First-principles data

compound	symmetry	case	observed	method	remark	result
Bi₄O₄SeCl₂	No. 139	-	-	hybrid DFT (HSE06)	-	net magnetic moment 0.00 μB/atom
MgSiO₃	No. 60	-	shear modulus = 63 GPa (protoenstatite, 298 K, isotropic average); MgSiO3 (phase not stated): Young's modulus = 90 GPa (ceramic)	DFT (r2SCAN)	-	shear modulus 70 GPa; Young's modulus 174 GPa
BeSiO₃	No. 9	-	-	DFT (r2SCAN)	-	net magnetic moment 0.00 μB/atom
Ba9O8	I4/mmm	-	-	r²SCAN+rVV10	-	shear modulus 34 GPa; Young's modulus 87 GPa
Rh₃Sn₂Sb	No. 189	-	-	DFT (r2SCAN)	-	density 9.43 g/cm³; cohesive energy 4.67 eV/atom; states at Fermi level 0.501 per eV per atom
V₂WSe₃S₃	No. 185	-	-	r²SCAN+rVV10	-	bulk modulus 46 GPa
In₂Ge₂O₆F	No. 227	-	-	r²SCAN+rVV10	-	volume 11.0 Å³/atom
Cs3Au7	P-1	-	-	DFT (r2SCAN)	-	width of the hyperbolic range of photon energy 0.91 eV; chroma C* 3; lightness L* 73; redness a* -1; yellowness b* 3; least plasma energy over polarisations 2.08 eV
AgNO3	P212121	-	-	HSE06+D3	-	calculated band gap 4.20 eV
Cs3TaTe4	Pnma	(111) surface	-	r²SCAN+rVV10	-	surface energy 0.23 J/m2
Hf₄CN₃	No. 166	-	-	DFT (r2SCAN)	-	chroma C* 6; lightness L* 70; redness a* 1; yellowness b* 6; least plasma energy over polarisations 4.14 eV; ratio of the second-greatest to the greatest of the three principal plasma energies 0.84
Pb₃BiNiNb₃O₁₃	No. 9	-	-	hybrid DFT (HSE06)	-	calculated band gap 2.03 eV
Ag₃Sn	No. 194	-	-	r²SCAN+rVV10	-	bulk modulus 96 GPa
TiPdSn	No. 115	(221) face	-	DFT-PBEsol	may be polar	surface energy 1.73 J/m2
Ba₃Pd₂S	No. 65	-	-	DFT-PBEsol	-	shear modulus 18 GPa; Young's modulus 46 GPa
InRhS₃	No. 141	-	-	DFT (r2SCAN)	-	net magnetic moment 0.00 μB/atom
MgFeScO₄	No. 160	(0001) face	-	r²SCAN+U	may be polar	surface energy 1.47 J/m2
K₆NaCaSc(CN₂)₆	No. 160	-	-	DFT (r2SCAN)	-	formation energy -0.76 eV/atom
TlPb₃Cu₂GaSiO₈	No. 2	temperature: 300	-	Boltzmann equation in PET-MAD, on a structure that the potential relaxed and DFT didn't	-	mean lattice thermal conductivity at 300 K by the Boltzmann equation in a learned potential 0.52 W/(m K); lattice thermal conductivity in its best direction at 300 K by the Boltzmann equation in a learned potential 0.70 W/(m K); lattice thermal conductivity in its worst direction at 300 K by the Boltzmann equation in a learned potential 0.35 W/(m K); ratio of the best direction's lattice thermal conductivity to the worst's at 300 K by the Boltzmann equation in a learned potential 2.00; mean lattice thermal conductivity with one isotope of each element at 300 K by the Boltzmann equation in a learned potential 0.52 W/(m K); mean width of the phonons, as a share of their frequency, at 300 K by the Boltzmann equation in a learned potential 5.13 %
Ti₃BeB₄C	No. 38	(130) face	-	DFT (r2SCAN)	-	work function 4.20 eV
TaW2Si5	P4/mmm	-	-	DFT (r2SCAN)	-	density 10.25 g/cm³; energy above competing phases 210 meV/atom; cohesive energy 6.07 eV/atom; states at Fermi level 0.45 per eV per atom
InGaAl₅Sb₅As₂	No. 1	-	-	MPB, on r²SCAN with the gap of HSE06	-	least pitch of two waveguides at 1310 nm 901 nm
Y₃C₁₂As₂	No. 164	-	-	rev-vdW-DF2	-	density 4.24 g/cm³; energy above competing phases 20 meV/atom; states at Fermi level 0.18 per eV per atom
V3O7F	Pmmn	(001) surface	-	DFT (r2SCAN)	-	surface energy 0.13 J/m2
ScZrZnGa₃Al₁₀	No. 99	-	-	DFT (r2SCAN)	-	bulk modulus 95 GPa
UNiC₂	No. 129	-	-	DFT (r2SCAN)	-	volume 11.2 Å³/atom
Hf2ReRh	Fm-3m	-	-	r²SCAN, with independent particles	-	film's extinction coefficient k at 193 nm 2.50; film's refractive index n at 193 nm 2.05; thickness for an optical density of 3 at 193 nm 42 nm
Ca₃Mg₆Sn₂Si₃	No. 176	start: r²SCAN	-	GW (G₀W₀@r²SCAN)	-	calculated band gap 0.54 eV
MoO3	Pbcm	wavelength: 193	MoO3 (Pnma): electronic permittivity = 5.31	HSE06 with independent particles	-	absorption coefficient at 193 nm on HSE06's bands 120.32 per μm; electronic permittivity by independent particles on HSE06's bands 5.18; Abbe number on HSE06's bands 16.2
GaAlSb2	R3m	-	-	r²SCAN+rVV10	-	formation energy -0.22 eV/atom
GeVF₈	No. 53	-	-	r²SCAN+U+rVV10	-	bulk modulus 32 GPa
LiBiO₃	No. 148	-	-	DFT (r2SCAN)	-	net magnetic moment 0.00 μB/atom